Relaxed structures from a DFT study of these cases:
- an O vacancy with added H near the interface of amorphous HfO2 on amorphous SiO2 (model 2)
- an O vacancy near the interface of amorphous HfO2 on amorphous SiO2 (model 2)

They can include metastable forms and reference structures, such as a clean host or a free molecule. Learned potentials proposed many of the starting structures, and made any amorphous part.

A periodic cell (HHf40O150Si35, charge +1), relaxed in HSE06:
226
Lattice="11 0 0 0 11 0 0 0 24.807" pbc="T T T"
O 3.091 1.589 0.054
Hf 7.707 1.721 0.427
O 7.244 8.043 0.444
O 2.379 9.825 0.357
O 4.911 9.375 0.479
Hf 1.382 0.676 0.73
O 0.727 7.442 0.681
O 8.806 3.259 1.047
Hf 6.643 4.5 1.005
O 5.347 6.123 1.074
O 4.519 3.826 1.21
Hf 8.622 9.22 1.327
Hf 10.603 4.095 1.422
Hf 3.344 5.453 1.454
Hf 4.517 1.894 1.625
O 3.354 7.537 1.694
O 0.268 2.106 1.784
Hf 5.376 7.952 1.785
O 8.14 0.157 1.859
O 6.48 2.494 1.917
Hf 1.631 8.59 1.949
O 1.637 4.404 2.084
O 0.694 10.514 2.25
O 9.858 8.314 2.496
O 7.4 5.309 2.599
O 2.746 1.208 2.711
O 6.886 9.048 2.821
O 5.199 0.456 2.913
O 10.479 5.301 3.036
Hf 7.044 0.108 3.603
Hf 0.682 1.216 3.642
O 3.382 5.493 3.585
O 2.947 9.272 3.575
O 1.309 7.326 3.684
O 5.321 7.223 3.91
Hf 1.463 4.947 4.033
Hf 10.249 7.121 3.997
Hf 3.704 0.003 4.268
Hf 7.395 5.18 4.49
O 1.239 2.936 4.673
O 8.366 7.03 4.73
Hf 6.724 8.31 4.847
O 7.259 1.652 4.88
O 8.754 3.923 4.919
O 5.611 4.242 4.918
O 8.18 9.889 4.885
O 1.558 10.938 4.864
O 10.077 0.983 4.991
O 5.552 10.117 4.964
O 3.893 1.824 5.232
O 10.828 8.718 5.244
Hf 1.897 8.819 5.225
Hf 4.353 5.912 5.329
O 0.123 5.756 5.514
O 2.635 4.779 5.807
Hf 5.698 2.463 5.958
Hf 8.926 2.357 6.063
O 6.445 6.33 6.056
O 3.14 7.441 6.154
O 3.306 10.05 6.204
Hf 9.671 10.174 6.167
H 1.443 0.594 6.334
Hf 2.549 2.863 6.406
O 6.4 8.59 6.849
O 5.742 0.814 7.11
O 1.445 1.203 7.121
Hf 5.044 9.964 7.203
O 7.256 2.891 7.333
O 4.346 3.209 7.33
O 8.779 0.635 7.35
O 9.857 3.644 7.387
Hf 0.183 5.212 7.387
O 8.963 8.684 7.472
O 0.381 9.783 7.552
Hf 7.534 7.093 7.714
O 4.415 5.765 7.785
O 1.64 3.843 8.029
O 9.484 6.285 8.047
O 1.062 6.992 8.045
Hf 3.106 7.116 8.258
Hf 10.538 8.241 8.649
Hf 7.186 1.101 8.656
O 7.085 5.229 8.713
O 3.934 8.838 8.714
Hf 5.221 4.214 8.889
O 6.158 10.345 8.903
Hf 1.176 0.099 8.951
Hf 8.826 4.214 9.107
O 2.762 1.235 9.449
O 7.062 7.861 9.461
O 5.726 2.292 9.601
O 10.809 4.6 9.625
O 0.178 1.684 9.71
O 8.584 2.364 9.744
Hf 1.565 3.182 9.945
O 10.373 10.154 10.031
O 1.684 9.444 10.1
O 3.586 3.665 10.153
O 3.006 6.867 10.323
O 7.924 0.063 10.419
O 5.275 5.418 10.548
O 10.624 7.478 10.518
Hf 6.519 9.554 10.669
Hf 9.658 0.958 10.896
Hf 4.28 1.585 10.871
O 8.67 5.459 10.856
Hf 3.483 8.811 10.911
O 4.536 10.536 10.944
Hf 6.885 6.49 11.071
O 1.54 4.666 11.35
O 5.28 8.062 11.354
Hf 10.646 5.508 11.485
Hf 3.511 5.24 11.673
Hf 0.232 9.059 11.712
O 7.885 8.2 11.773
O 2.467 2.063 11.873
O 9.954 3.442 11.963
O 0.358 0.488 12.169
O 5.769 1.422 12.235
O 2.149 9.106 12.638
O 8.511 1.46 12.699
O 0.305 7.169 12.81
O 4.704 4.134 12.866
O 9.7 9.613 12.874
O 7.091 10.233 12.854
Si 1.511 1.333 12.965
O 7.388 3.683 12.953
O 6.489 6.065 12.958
Si 6.974 0.863 13.07
Si 8.848 3.07 13.07
Si 8.23 9.027 13.106
O 2.738 6.204 13.274
Si 6.12 4.595 13.482
O 0.351 4.999 13.771
O 2.405 0.336 13.878
Si 1.279 6.38 13.884
O 0.928 2.418 13.997
Si 2.32 9.76 14.155
O 9.53 3.278 14.526
O 7.99 8.25 14.469
O 6.869 1.167 14.628
Si 0.117 3.628 14.649
O 3.678 9.159 14.729
O 6.165 4.478 15.085
O 1.072 9.443 15.146
O 1.28 6.925 15.403
O 8.356 5.886 15.687
Si 8.486 7.511 15.826
O 5.918 9.997 15.768
Si 6.073 0.586 15.895
O 4.587 1.218 16.01
O 9.991 7.999 16.034
Si 4.603 9.096 16.043
O 0.625 3.98 16.123
Si 0.575 8.213 16.116
Si 7.202 4.864 16.255
O 5.084 7.589 16.288
O 7.746 3.516 16.948
O 2.646 2.602 16.991
O 7.561 7.935 17.081
O 6.926 1.009 17.188
O 3.801 9.626 17.33
Si 4.069 1.967 17.36
O 6.387 5.624 17.416
Si 6.15 7.2 17.45
Si 1.345 3.422 17.459
O 0.928 8.422 17.671
Si 6.844 2.5 17.829
O 5.276 2.961 17.799
O 0.199 2.573 18.24
O 1.89 4.548 18.495
O 3.875 0.925 18.576
Si 3.618 10.354 18.767
O 5.567 7.615 18.853
Si 0.858 9.137 19.143
O 7.406 2.371 19.306
O 2.131 10.097 19.27
O 10.591 10.124 19.317
O 9.584 4.288 19.527
Si 10.594 3.013 19.685
O 4.627 9.789 19.882
Si 2.06 4.4 20.115
O 8.175 10.906 20.143
Si 5.25 8.35 20.235
Si 8.165 1.488 20.409
O 9.749 1.856 20.396
O 0.844 8.091 20.368
O 3.502 3.816 20.543
O 7.846 6.217 20.49
O 9.08 8.47 20.457
Si 9.487 10.016 20.494
O 0.876 3.396 20.603
Si 9.052 5.169 20.785
O 1.877 5.822 20.803
O 4.288 7.395 21.098
O 6.598 8.552 21.065
O 10.298 6.063 21.215
Si 7.933 7.672 21.22
Si 0.71 6.799 21.325
O 5.97 4.025 21.621
O 7.43 1.857 21.787
Si 4.389 3.919 21.894
O 8.559 4.195 21.977
O 10.021 10.369 21.977
Si 7.236 3.357 22.378
Si 4.354 6.901 22.64
O 4.177 2.481 22.675
O 3.999 5.305 22.651
O 8.274 7.548 22.799
O 0.877 7.07 22.897
O 3.908 10.729 23.197
O 5.828 7.011 23.254
O 3.501 8.051 23.442
Si 9.946 10.785 23.534
Si 4.221 1.242 23.695
O 0.323 0.536 23.944
O 8.729 0.78 23.869
O 6.947 3.205 23.963
Si 7.274 7.02 23.955
Si 3.7 9.451 24.235
Si 0.943 6.324 24.341
O 7.686 5.61 24.53
O 10.87 5.125 24.606
O 2.391 5.667 24.579
O 9.712 9.547 24.562
O 5.502 1.188 24.721

A periodic cell (HHf40O150Si35, net moment 1 μB), relaxed in HSE06:
226
Lattice="11 0 0 0 11 0 0 0 24.807" pbc="T T T"
Hf 7.766 1.766 0.281
O 4.979 9.356 0.421
O 2.45 9.845 0.403
O 7.255 8.025 0.486
Hf 1.438 0.684 0.576
O 0.759 7.624 0.709
O 8.751 3.311 1.059
Hf 6.676 4.479 1.147
O 5.37 6.144 1.219
Hf 8.63 9.264 1.283
O 4.559 3.816 1.421
O 0.362 2.175 1.515
Hf 10.577 4.156 1.518
Hf 4.54 1.837 1.561
Hf 3.397 5.527 1.629
O 8.245 0.22 1.692
Hf 5.416 8.031 1.843
O 6.539 2.26 1.943
O 3.385 7.744 1.944
Hf 1.562 8.68 2.134
O 0.674 10.635 2.142
O 1.594 4.508 2.161
O 2.772 1.217 2.526
O 9.912 8.528 2.498
O 7.381 5.154 2.785
O 6.835 9.234 2.826
O 5.127 0.327 2.876
O 10.285 5.537 2.966
Hf 7.079 0.396 3.33
Hf 0.707 1.356 3.424
O 1.172 7.279 3.632
O 3.284 5.676 3.662
O 5.391 7.254 3.934
Hf 1.265 5.199 4.014
Hf 10.115 7.311 4.038
O 10.97 3.178 4.061
O 2.266 9.684 4.142
Hf 3.622 0.205 4.27
O 7.52 1.855 4.627
O 10.24 0.746 4.698
Hf 7.254 5.505 4.663
O 8.23 7.326 4.773
O 7.865 10.191 4.897
O 2.003 1.382 4.976
Hf 6.462 8.633 5.008
O 4.492 1.906 5.051
O 5.561 4.44 5.099
O 4.947 10.018 5.242
O 10.695 8.889 5.275
Hf 4.27 6.037 5.401
Hf 9.542 2.572 5.533
O 10.923 5.939 5.496
O 8.252 4.111 5.574
O 2.472 4.535 5.603
Hf 1.636 8.947 5.936
Hf 6.217 2.649 6.002
Hf 9.458 10.397 6.113
Hf 2.967 2.755 6.15
O 6.285 6.702 6.155
O 3.048 7.492 6.193
O 10.71 3.419 6.91
O 2.775 10.386 6.874
O 8.904 1.139 7.002
O 6.282 8.956 7.046
O 6.052 0.898 7.058
H 0.78 2.542 7.325
O 4.518 3.101 7.292
Hf 10.92 5.424 7.41
O 8.833 9.057 7.534
O 0.294 10.103 7.453
Hf 4.818 10.26 7.534
O 4.338 5.683 7.627
O 1.697 2.168 7.663
O 0.972 7.531 7.71
O 7.107 3.295 7.824
Hf 7.439 7.43 7.794
O 9.398 6.682 8.085
O 1.755 5.013 8.259
Hf 2.903 6.84 8.306
Hf 1.654 0.107 8.698
Hf 7.258 1.256 8.743
Hf 10.432 8.507 8.678
Hf 5.299 4.187 8.819
O 6.966 5.613 8.827
O 3.894 8.628 8.782
O 3.539 0.615 9.022
Hf 8.603 4.31 9.079
O 5.975 10.656 9.174
O 10.633 4.568 9.496
O 8.843 2.363 9.618
Hf 1.469 3.449 9.564
O 7.078 8.138 9.553
O 0.542 1.552 9.732
O 5.84 2.374 9.734
O 3.475 3.512 9.964
O 1.705 9.582 10.069
O 10.262 10.021 10.127
O 8.021 0.106 10.367
O 2.898 6.733 10.371
O 10.75 7.437 10.412
O 5.16 5.341 10.517
Hf 9.829 0.944 10.8
Hf 4.384 1.353 10.766
O 8.627 5.497 10.834
Hf 3.473 8.675 10.836
Hf 6.505 9.658 10.847
Hf 6.779 6.52 10.97
O 4.506 10.355 11.228
O 1.447 4.528 11.26
O 5.296 7.996 11.33
Hf 10.591 5.481 11.411
Hf 3.457 5.018 11.618
Hf 0.241 8.999 11.699
O 2.668 1.703 11.778
O 7.883 8.117 11.838
O 9.932 3.463 11.936
O 5.95 1.216 12.084
O 0.368 0.403 12.188
O 2.122 8.988 12.643
O 8.633 1.38 12.675
O 4.718 3.955 12.793
O 6.489 5.915 12.839
O 0.304 7.056 12.752
Si 1.617 1.192 12.891
O 7.237 10.171 12.917
O 7.411 3.528 13.047
O 9.8 9.407 13.009
Si 7.106 0.806 13.052
Si 8.906 2.989 13.064
O 2.731 6.018 13.227
Si 8.302 8.897 13.162
Si 6.113 4.477 13.416
O 1.115 2.42 13.819
O 0.332 4.919 13.756
Si 1.278 6.27 13.826
O 2.377 0.214 13.94
Si 2.308 9.633 14.153
O 9.648 3.091 14.503
O 7.968 8.163 14.537
O 6.856 1.128 14.595
Si 0.218 3.508 14.565
O 3.667 9.019 14.731
O 6.085 4.465 15.036
O 1.084 9.33 15.19
O 1.302 6.819 15.353
O 8.329 5.784 15.677
O 5.907 9.923 15.73
Si 6.066 0.511 15.85
Si 8.491 7.399 15.858
O 4.579 1.138 16.003
Si 4.61 9.001 16.025
O 0.71 3.836 16.055
O 10.007 7.846 16.062
Si 0.591 8.076 16.11
Si 7.143 4.785 16.201
O 5.117 7.509 16.309
O 7.702 3.417 16.846
O 2.637 2.464 17.076
O 7.588 7.813 17.14
O 6.915 0.918 17.158
O 3.814 9.52 17.325
Si 4.079 1.853 17.376
Si 1.345 3.34 17.445
O 6.368 5.516 17.414
Si 6.161 7.098 17.479
O 0.935 8.26 17.683
Si 6.84 2.419 17.775
O 5.271 2.869 17.8
O 0.159 2.548 18.23
O 1.87 4.502 18.459
O 3.937 0.8 18.593
Si 3.597 10.242 18.754
O 5.576 7.496 18.892
Si 0.829 9.048 19.112
O 7.441 2.348 19.242
O 2.078 10.048 19.199
O 10.533 10.014 19.232
O 9.603 4.293 19.545
Si 10.585 2.993 19.682
O 4.533 9.633 19.91
Si 2.045 4.382 20.08
O 8.151 10.891 20.103
Si 5.211 8.225 20.264
Si 8.15 1.473 20.381
O 9.733 1.845 20.405
O 0.819 8.076 20.405
Si 9.446 9.967 20.429
O 3.499 3.828 20.505
O 7.834 6.179 20.509
O 9.011 8.432 20.47
O 0.883 3.358 20.586
Si 9.059 5.159 20.806
O 1.839 5.797 20.775
O 4.288 7.245 21.141
O 6.54 8.485 21.117
O 10.282 6.06 21.285
Si 7.89 7.625 21.258
Si 0.709 6.779 21.367
O 5.955 4.077 21.582
O 7.367 1.866 21.733
Si 4.377 3.902 21.859
O 10.01 10.346 21.887
O 8.555 4.171 21.981
Si 7.2 3.37 22.337
O 4.235 2.416 22.554
O 3.931 5.22 22.709
Si 4.326 6.818 22.706
O 8.226 7.477 22.836
O 0.933 7.037 22.935
O 3.923 10.691 23.168
O 5.798 6.881 23.342
O 3.512 8.03 23.449
Si 9.99 10.796 23.43
Si 4.277 1.208 23.612
O 8.883 0.926 23.75
O 0.434 0.422 23.769
O 6.916 3.242 23.924
Si 7.251 6.969 24.026
Si 3.719 9.432 24.245
Si 0.991 6.429 24.453
O 9.627 9.596 24.462
O 5.563 1.175 24.63
O 10.924 5.229 24.736
O 7.692 5.598 24.675
O 3.161 1.631 24.756
O 2.461 5.83 24.753

A periodic cell (HHf40O150Si35, charge -1), relaxed in HSE06:
226
Lattice="11 0 0 0 11 0 0 0 24.807" pbc="T T T"
O 3.163 1.699 0.039
Hf 7.761 1.781 0.321
O 5.002 9.373 0.433
O 7.285 8.017 0.481
O 2.47 9.905 0.46
Hf 1.446 0.748 0.681
O 0.8 7.662 0.738
O 8.766 3.346 1.03
Hf 6.665 4.507 1.106
O 5.353 6.17 1.155
Hf 8.638 9.269 1.295
O 4.564 3.86 1.449
Hf 10.575 4.21 1.501
O 0.329 2.226 1.624
Hf 3.396 5.558 1.641
O 8.265 0.233 1.704
Hf 4.547 1.883 1.684
Hf 5.446 8.033 1.845
O 6.564 2.334 1.977
O 3.411 7.759 1.958
O 1.583 4.527 2.167
Hf 1.61 8.731 2.173
O 0.667 10.665 2.207
O 9.919 8.519 2.498
O 2.762 1.251 2.579
O 7.454 5.312 2.641
O 6.891 9.224 2.805
O 5.175 0.319 2.917
O 10.31 5.526 3.003
Hf 7.123 0.358 3.364
Hf 0.687 1.375 3.528
O 3.265 5.696 3.67
O 1.198 7.348 3.706
O 5.466 7.204 3.898
Hf 10.121 7.321 4.041
Hf 1.293 5.167 4.053
O 2.344 9.691 4.094
O 0.026 3.201 4.32
Hf 3.689 0.269 4.381
Hf 7.213 5.567 4.531
O 7.618 1.805 4.642
O 10.213 0.763 4.769
O 4.536 2.126 4.772
O 8.26 7.324 4.808
O 5.566 4.473 4.943
O 7.856 10.159 4.93
O 1.981 1.316 5.028
Hf 6.458 8.614 5.041
O 4.919 9.925 5.229
O 10.682 8.902 5.291
O 8.118 4.085 5.387
Hf 4.268 5.942 5.426
O 0.003 5.984 5.502
Hf 9.454 2.609 5.627
O 2.482 4.463 5.607
Hf 1.666 8.799 5.767
Hf 6.207 2.702 5.884
O 6.271 6.666 6.132
Hf 2.969 2.642 6.22
O 3.015 7.368 6.172
Hf 9.47 10.399 6.17
H 3.808 0.723 6.367
O 6.106 0.926 6.964
O 6.255 8.93 7.049
O 2.582 10.021 7.028
O 8.905 1.141 7.067
O 4.599 3.155 7.193
O 9.991 3.823 7.201
Hf 0.042 5.58 7.416
O 8.829 8.934 7.505
Hf 4.761 10.347 7.467
O 4.365 5.69 7.642
O 0.079 10.206 7.595
O 7.146 3.294 7.748
O 0.94 7.544 7.747
O 1.827 2.134 7.77
Hf 7.411 7.379 7.757
O 9.351 6.495 8.047
O 1.811 5.026 8.216
Hf 2.945 6.874 8.314
Hf 1.641 0.118 8.633
Hf 7.273 1.262 8.672
Hf 10.402 8.561 8.724
Hf 5.326 4.167 8.793
O 6.982 5.557 8.811
O 3.949 8.586 8.811
Hf 8.694 4.282 8.917
O 3.582 0.506 8.999
O 6.011 10.645 9.092
Hf 1.482 3.383 9.448
O 10.694 4.595 9.466
O 7.124 8.088 9.531
O 5.845 2.361 9.677
O 8.805 2.423 9.65
O 0.496 1.535 9.754
O 3.489 3.466 9.935
O 1.677 9.57 10.064
O 10.199 9.977 10.217
O 8.019 0.131 10.323
O 2.896 6.725 10.381
O 10.726 7.409 10.404
O 5.166 5.319 10.498
Hf 4.397 1.332 10.717
Hf 9.828 0.959 10.81
O 8.634 5.386 10.756
Hf 3.493 8.68 10.812
Hf 6.53 9.632 10.761
Hf 6.806 6.476 10.94
O 1.456 4.47 11.222
O 4.566 10.338 11.205
O 5.323 7.975 11.294
Hf 10.604 5.421 11.368
Hf 3.439 4.989 11.581
Hf 0.24 8.959 11.707
O 2.695 1.643 11.761
O 7.916 8.074 11.817
O 9.954 3.422 11.957
O 5.941 1.255 12.071
O 0.357 0.408 12.215
O 2.126 8.971 12.646
O 8.627 1.359 12.673
O 0.312 7.015 12.732
O 4.726 3.956 12.777
O 6.535 5.89 12.818
Si 1.633 1.177 12.882
O 7.237 10.152 12.852
Si 7.093 0.785 13.012
O 9.809 9.367 13.043
Si 8.921 2.959 13.08
O 7.431 3.511 13.097
Si 8.3 8.876 13.135
O 2.732 5.973 13.222
Si 6.12 4.467 13.402
O 1.172 2.416 13.826
O 0.334 4.894 13.772
Si 1.281 6.241 13.811
O 2.389 0.2 13.942
Si 2.309 9.621 14.145
O 9.68 3.034 14.515
O 7.936 8.17 14.526
O 6.857 1.079 14.567
Si 0.243 3.48 14.566
O 3.667 8.998 14.725
O 6.065 4.481 15.028
O 1.089 9.329 15.193
O 1.293 6.813 15.339
O 8.323 5.787 15.662
O 5.908 9.901 15.735
Si 6.075 0.489 15.83
Si 8.477 7.405 15.836
O 4.593 1.13 15.993
O 9.995 7.85 16.046
Si 4.608 8.981 16.015
O 0.717 3.822 16.068
Si 0.582 8.07 16.093
Si 7.139 4.783 16.179
O 5.11 7.489 16.31
O 7.71 3.412 16.81
O 6.933 0.905 17.133
O 2.665 2.485 17.067
O 7.581 7.807 17.133
O 3.812 9.512 17.311
Si 4.099 1.853 17.36
O 6.38 5.502 17.412
Si 1.368 3.344 17.452
Si 6.16 7.082 17.475
Si 6.866 2.407 17.747
O 0.917 8.263 17.673
O 5.297 2.855 17.794
O 0.194 2.545 18.251
O 1.895 4.499 18.478
O 3.932 0.803 18.574
Si 3.614 10.242 18.735
O 5.561 7.467 18.889
Si 0.841 9.047 19.105
O 7.488 2.338 19.206
O 2.107 10.024 19.203
O 10.571 10.043 19.255
O 9.638 4.307 19.55
Si 10.612 3.002 19.696
O 4.586 9.661 19.873
Si 2.066 4.389 20.1
O 8.189 10.9 20.132
Si 5.228 8.241 20.246
Si 8.171 1.486 20.378
O 9.753 1.864 20.421
O 0.828 8.07 20.394
O 3.517 3.844 20.546
O 7.877 6.201 20.492
O 9.069 8.461 20.5
Si 9.499 9.998 20.468
O 0.905 3.365 20.607
Si 9.085 5.168 20.811
O 1.854 5.805 20.792
O 4.269 7.322 21.146
O 6.575 8.496 21.067
Si 7.925 7.647 21.244
O 10.306 6.058 21.313
Si 0.726 6.792 21.38
O 5.965 4.112 21.605
O 7.361 1.889 21.707
Si 4.389 3.95 21.905
O 10.072 10.394 21.918
O 8.566 4.176 21.973
Si 7.208 3.381 22.341
O 4.241 2.488 22.641
O 3.95 5.293 22.719
Si 4.316 6.898 22.713
O 8.242 7.509 22.823
O 0.952 7.081 22.941
O 3.921 10.767 23.228
O 5.795 7.001 23.311
O 3.493 8.1 23.465
Si 10.005 10.84 23.472
Si 4.274 1.278 23.705
O 8.86 0.94 23.757
O 0.425 0.491 23.868
O 6.917 3.225 23.919
Si 7.248 7.001 23.996
Si 3.727 9.49 24.285
Si 1.008 6.481 24.466
O 9.639 9.617 24.472
O 7.642 5.586 24.564
O 5.556 1.214 24.722
O 10.916 5.295 24.73
O 2.464 5.848 24.756

A periodic cell (HHf40O150Si35, charge -1), relaxed in HSE06:
226
Lattice="11 0 0 0 11 0 0 0 24.807" pbc="T T T"
O 3.179 1.718 0.016
O 2.557 5.852 0.068
Hf 7.823 1.792 0.282
O 7.326 8.045 0.436
O 5.026 9.429 0.394
O 2.489 9.901 0.453
Hf 1.475 0.75 0.674
O 0.836 7.643 0.767
O 8.822 3.345 1.002
Hf 6.725 4.524 1.082
O 5.408 6.162 1.147
Hf 8.686 9.294 1.278
O 4.627 3.859 1.519
Hf 4.579 1.88 1.643
O 0.36 2.222 1.614
Hf 10.616 4.203 1.56
O 8.385 0.28 1.668
Hf 3.477 5.569 1.782
Hf 5.532 8.059 1.774
O 6.618 2.269 1.953
O 3.48 7.771 2.006
O 1.641 4.527 2.236
Hf 1.666 8.731 2.171
O 0.672 10.65 2.192
O 2.792 1.22 2.538
O 9.871 8.497 2.543
O 7.583 5.276 2.604
O 6.958 9.338 2.69
O 5.195 0.336 2.905
O 10.369 5.573 3.027
Hf 7.16 0.403 3.278
Hf 0.625 1.357 3.509
O 5.767 7.26 3.693
O 3.292 5.7 3.844
O 1.199 7.386 3.755
Hf 1.312 5.205 4.087
Hf 10.079 7.322 4.098
O 2.355 9.677 4.071
O 10.902 3.183 4.231
Hf 3.676 0.261 4.312
Hf 7.096 5.615 4.449
O 7.599 1.822 4.617
O 5.516 4.424 4.716
O 10.172 0.754 4.766
O 4.506 2.073 4.828
O 7.826 10.174 4.906
O 1.946 1.324 4.975
O 8.242 7.297 4.989
Hf 6.439 8.653 4.989
O 4.87 9.903 5.203
O 10.702 8.903 5.332
O 8.021 4.114 5.382
O 0.007 6.007 5.53
Hf 9.389 2.642 5.579
O 2.317 4.295 5.653
Hf 1.698 8.656 5.674
Hf 6.208 2.747 5.825
Hf 4.174 5.532 5.789
O 6.094 6.515 6.13
Hf 2.947 2.514 6.249
O 2.957 7.174 6.219
Hf 9.444 10.397 6.178
H 3.682 0.621 6.356
O 5.949 1.007 6.957
O 8.806 1.137 7.036
O 4.551 3.573 6.964
O 6.175 8.849 6.999
O 2.488 9.899 7.038
O 9.949 3.812 7.176
Hf 0.009 5.567 7.435
O 8.752 8.902 7.458
Hf 4.698 10.303 7.452
O 7.085 3.283 7.737
Hf 7.346 7.307 7.676
O 10.947 10.246 7.698
O 1.838 2.087 7.816
O 0.842 7.548 7.786
O 4.311 5.79 7.917
O 9.287 6.449 8.044
O 1.773 5.034 8.253
Hf 2.833 6.963 8.407
Hf 7.231 1.251 8.617
Hf 1.596 0.054 8.656
Hf 10.281 8.545 8.727
Hf 5.289 4.175 8.843
O 6.937 5.522 8.821
Hf 8.655 4.263 8.898
O 3.907 8.622 8.869
O 3.562 0.469 8.984
O 6.026 10.581 8.997
Hf 1.449 3.369 9.466
O 10.655 4.56 9.466
O 7.129 8.036 9.476
O 5.768 2.321 9.624
O 8.752 2.408 9.633
O 0.455 1.514 9.754
O 3.463 3.459 9.937
O 1.661 9.57 10.12
O 7.972 0.127 10.291
O 10.143 9.945 10.254
O 10.681 7.386 10.406
O 2.864 6.75 10.462
O 5.162 5.277 10.557
Hf 4.357 1.321 10.718
O 8.604 5.365 10.748
Hf 6.543 9.597 10.684
Hf 9.787 0.944 10.799
Hf 6.797 6.461 10.936
Hf 3.492 8.695 10.889
O 1.428 4.458 11.231
O 4.602 10.344 11.182
O 5.324 7.965 11.285
Hf 10.567 5.407 11.366
Hf 3.406 4.989 11.613
O 2.648 1.625 11.747
Hf 0.208 8.934 11.713
O 7.912 8.073 11.786
O 9.922 3.411 11.953
O 5.888 1.307 12.081
O 0.309 0.411 12.22
O 8.581 1.354 12.644
O 0.28 7.003 12.735
O 2.101 8.965 12.675
O 4.693 3.979 12.821
O 6.534 5.898 12.825
O 7.197 10.148 12.804
Si 1.589 1.174 12.879
Si 7.047 0.78 12.986
Si 8.888 2.945 13.074
O 7.405 3.515 13.102
Si 8.268 8.88 13.115
O 9.781 9.361 13.051
O 2.689 5.955 13.255
Si 6.104 4.481 13.415
O 1.151 2.425 13.814
O 0.28 4.889 13.783
Si 1.233 6.231 13.828
O 2.35 0.204 13.944
Si 2.285 9.627 14.168
O 9.652 3.002 14.508
O 7.905 8.171 14.507
O 6.846 1.054 14.55
Si 0.208 3.467 14.566
O 3.661 9.02 14.726
O 6.062 4.497 15.04
O 1.085 9.332 15.234
O 1.241 6.809 15.352
O 8.322 5.805 15.665
O 5.908 9.892 15.744
Si 6.079 0.481 15.827
Si 8.454 7.427 15.828
O 4.598 1.122 15.993
Si 4.601 8.982 16.017
O 0.69 3.801 16.067
O 9.964 7.894 16.056
Si 0.557 8.072 16.12
Si 7.144 4.795 16.184
O 5.085 7.482 16.305
O 7.717 3.421 16.805
O 2.674 2.494 17.045
O 6.947 0.908 17.119
O 7.552 7.824 17.121
O 3.809 9.516 17.312
Si 4.102 1.855 17.354
Si 1.369 3.336 17.442
O 6.382 5.507 17.419
Si 6.141 7.084 17.469
Si 6.879 2.407 17.739
O 0.903 8.234 17.703
O 5.307 2.848 17.792
O 0.211 2.531 18.26
O 1.898 4.499 18.457
O 3.916 0.811 18.571
Si 3.619 10.246 18.736
O 5.538 7.467 18.881
Si 0.85 9.035 19.13
O 7.515 2.342 19.193
O 2.121 10.003 19.216
O 10.592 10.052 19.246
O 9.686 4.323 19.556
Si 10.642 3.004 19.704
O 4.607 9.679 19.867
Si 2.086 4.398 20.078
O 8.21 10.917 20.146
Si 5.231 8.251 20.238
Si 8.187 1.505 20.382
O 9.768 1.884 20.44
O 0.835 8.088 20.445
O 3.547 3.876 20.518
O 7.911 6.207 20.464
O 9.078 8.474 20.461
Si 9.52 10.009 20.457
O 0.944 3.363 20.604
Si 9.119 5.183 20.811
O 1.864 5.818 20.756
O 6.589 8.495 21.043
O 4.276 7.34 21.149
Si 7.944 7.655 21.208
O 10.327 6.073 21.348
Si 0.758 6.787 21.41
O 5.975 4.153 21.613
O 7.358 1.919 21.697
Si 4.397 3.978 21.892
O 10.121 10.381 21.9
O 8.581 4.193 21.966
Si 7.219 3.411 22.334
O 4.244 2.509 22.61
O 3.939 5.31 22.714
Si 4.331 6.909 22.714
O 8.265 7.524 22.785
O 1.039 7.005 22.977
O 3.907 10.789 23.197
O 5.817 7 23.301
Si 10.053 10.838 23.45
O 3.513 8.11 23.467
O 8.89 0.927 23.709
Si 4.28 1.297 23.671
O 0.462 0.51 23.849
O 6.945 3.253 23.916
Si 7.283 7.016 23.963
Si 3.744 9.514 24.262
O 7.692 5.609 24.542
Si 1.096 6.442 24.522
O 9.708 9.615 24.454
O 5.572 1.238 24.673
O 0.009 5.252 24.78
